{"formula": "Ta2AlC", "sg": "P63/mmc", "case": "B trapped at a vacancy of Al, B next to 4 Al and 6 Ta", "xc": "r²SCAN", "shortest B-Al interatomic distance [angstrom]": 2.57, "shortest B-Ta interatomic distance [angstrom]": 2.60, "d(B–V_Al) with the vacancy at the nearest ideal Al site [angstrom]": 0.68}